According to DFT-PBEsol, Sb on Se's site in zinc-blende ZnSe [F-43m] (charge -1) has an isotropic on-site force constant of Sb of 11.7 eV/Å².

According to r²SCAN+rVV10 on rescaled PBEsol geometries, the solute Si on the (111) surface of Al [Fm-3m] (unreconstructed, with the B step (close-packed, with a triangular microfacet), on the vicinal (332) surface with terraces 13.1 Å wide, one Si per 8.5 Å of step) (remark: this method missed its lab check; sensitive to the k-mesh) has an E_terrace − E_step (total energies at the most stable site of each kind, positive if the step is preferred) of 0.34 eV, a change in step line energy upon Si segregation from the terrace to the step edge of -41 meV/Å, a base-10 logarithm of the occupation of the most favourable step site relative to the most favourable terrace site (dilute Boltzmann approximation, 25 °C) of 5.8, a base-10 logarithm of the occupation of the most favourable step site relative to the most favourable terrace site (dilute Boltzmann approximation, 200 °C) of 3.7 and a base-10 logarithm of the occupation of the most favourable step site relative to the most favourable terrace site (dilute Boltzmann approximation, 400 °C) of 2.6.

At the DD-PBE0 on HSE06 geometries level, a complex of Mg on the Al site and C on the O site in alpha-alumina [R-3c] (spin-1 center in the -1 charge state, symmetry close to C1) (remark: such values missed their lab check; not corrected for spin contamination; values under 150 MHz may be the supercell's) shows a spin-spin dipolar zero-field splitting parameter D of 22306 MHz and an unsigned ZFS E value (electron spin dipolar term only) of 131 MHz.

At the r²SCAN+rVV10 level, hydroxylated MgO(111), with 13.1 bridging OH per nm², after replacing 3.3 OH per nm² by F (0.92 nm² cell) shows an average Bader charge, before surface modification, on surface Mg atoms that receive 1 added F of 1.75 e, an avg. Bader partial charge, surface Mg carrying 1 added F, after modification of 1.75 e, a dbb(Mg–O), mean over intact back bonds, before modification, surface Mg bonded to 1 added F of 2.067 angstrom and a mean bond distance from surface Mg carrying 1 added F to its back-bonded O neighbours, intact bonds, after modification of 2.063 angstrom.